DFT results

r2SCAN+rVV10 predicts that AgCdCl4 (P21/c) has a density of states effective mass of holes of 6.7 m_0, a N$_{V}$ (300 K) of 4.4e+20 cm^-3 and a valence-band separation E$_{v1}$ − E$_{v2}$ within the VBM spin channel of 0.00 eV.
DFT-r2SCAN predicts that YCu$_{2}$As$_{2}$O$_{4}$Se$_{2}$ (No. 12) has a mean Bader charge on yttrium atoms of 2.33 e, a mean Bader charge on copper atoms of 0.45 e, a mean Bader charge on arsenic atoms of 1.60 e, a mean Bader charge on oxygen atoms of -1.30 e and a mean Bader charge on selenium atoms of -0.62 e.